{"formula": "CdHgBr4", "case": "sheet, +0.8% uniaxial strain in its plane, at right angles to a shortest lattice vector", "xc": "WC", "computed smallest direct gap [eV]": 2.110}
{"formula": "MnSnCl6", "sg": "R3", "case": "+2% biaxial strain in the (0001) plane", "xc": "LDA", "net moment [μB/atom]": 0.62}
{"formula": "CsGeBr3", "sg": "#221", "case": "using the CsSnBr3 cell parameters", "xc": "HSE06", "computed smallest direct gap [eV]": 1.834}
{"formula": "Cu3TeS3Cl", "sg": "R3m", "xc": "LDA+SOC", "computed band gap [eV]": 0.60}
{"formula": "ordered NaCl0.8Br0.2", "sg": "#139", "xc": "GGA-PBEsol", "volume [Å³/atom]": 22.8}
{"formula": "ordered TiSe1.5S0.5", "case": "2D slab", "xc": "HSE06", "electron affinity [eV]": 5.39}
{"formula": "ordered In0.5Al0.5N", "sg": "#156", "xc": "PBE0", "computed band gap [eV]": 2.78, "experiment": "In0.5Al0.5N (alloy, wurtzite, P63mc): optical gap 2.56 eV (film, sputtered on sapphire, degenerate n-type 10^20-10^21 cm-3, Burstein-Moss shifted)"}
{"formula": "CuZnO2", "sg": "P-6m2", "xc": "GGA-PBEsol", "remark": "doubtful", "net moment [μB/atom]": 0.02}
{"formula": "ordered Mg0.5Zn0.5F2", "sg": "#141", "xc": "PBE+D3", "volume [Å³/atom]": 10.5}
{"formula": "W2TiRuO8", "sg": "#10", "xc": "GGA-PBE", "shortest distance from Ru to its first shell of neighbours [Å]": 2.029, "longest distance from Ru to its first shell of neighbours [Å]": 2.056}
{"formula": "Hf4ZrC4O", "sg": "#160", "xc": "GGA-PBE", "density [g/cm³]": 11.49, "mean distance to the nearest neighbour [Å]": 2.283, "lattice constant a [Å]": 3.292, "lattice constant c [Å]": 40.15, "mean distance from the O site to its 6 nearest neighbours [Å]": 2.389}
{"formula": "SrPbTi2O6", "sg": "#123", "xc": "revTPSS", "remark": "doubtful", "hole mass (harmonic mean over directions) [m_e]": 1.398}